| Crystal | Symmetry | System | Method | Remark | Result |
|---|---|---|---|---|---|
| Ca2Ir2Al3 | C2/m | - | PET-MAD-S 1.6 (machine-learned potential) | - | formation enthalpy -0.78 eV/atom |
| Sc3NiZn2 | P4/mmm | (1 1 0) facet, d_slab = 9.1 Å | SG4 | doubtful: it includes the strain energy of another functional's geometry | surface energy γ 1.48 J/m^2 |
| ScZnIn | P63mc | - | MACE-MPA-0 (machine-learned potential) | - | incompressibility 72 GPa |
| BaMg2Ag2Ga2 | R-3m | (11-20) surface, 11.3 Å film | BLYP | doubtful | N(E) within ~0.2 eV of EF 0.572 states/eV per atom |
| yttrium oxyorthogermanate | C2/c | Cu_Ge defect, 1/4 substitution | DFT-PBEsol | - | total magnetization of the cell 3 μB; largest single-site spin moment (m_max) 0.977 μB |
| Rh3NiB2 | C2/m | (1 0 0) facet, d_slab = 16.4 Å | DFT-r2SCAN | - | N(E) within ~0.2 eV of EF 0.724 states/eV per atom |
| Pb4CdS5 | Immm | (010) surface, 11.7 Å film | DFT (LDA) | - | ionization potential (IP) 4.59 eV |
| Ga3Al3P4As2 | P3m1 | neutral Al vacancy (site 3 of 3), 48-atom cell, from the pure elements | DFT (LDA) | doubtful: it includes the strain energy of another functional's geometry | defect formation energy 4.02 eV |
| Ti5Ni6Al | Immm | (0 0 1) facet, d_slab = 6.0 Å | MACE-MPA-0 (machine-learned potential) | - | surface energy γ 1.78 J/m^2 |
| LiMn3Pt4Sn4 | P-43m | - | SevenNet-l3i5 (machine-learned potential) | - | incompressibility 91 GPa |
| MgPd4Zn2Ga | P4/mmm | v_Zn^× defect (next to 4 Ga and 8 Pd), supercell of 32 atoms | MGGAC | - | N(E) within ~0.4 eV of EF 0.282 states/eV per atom |
| Cd2HgO3 | R-3m | - | DFT-PBEsol | - | theoretical electronic band gap 0.00 eV |
| Ir8Cu | I4/mmm | (1 0 0) facet, d_slab = 4.0 Å | DFT-HSE06 | - | N(E) within ~0.2 eV of EF 0.671 states/eV per atom |
| Mn4Pt2CuAg | C222 | - | vdW-DF | not the ground state; doubtful: it includes the strain energy of another functional's geometry | formation enthalpy -0.09 eV/atom |
| SnGeTe3 | Ima2 | In_Sn defect, 1/6 substitution | DFT-PBEsol | - | a-axis lattice constant 4.141 Å; b 12.53 Å; lattice parameter c 12.00 Å; average bond length at the dopant site (6 nearest neighbors) 3.046 Å; atomic volume change ΔΩ/Ω0 0.335 % |
| RuNi | P3m1 | (11-20) facet, d_slab = 6.6 Å | DFT-r2SCAN | - | E_vac − EF 4.52 eV |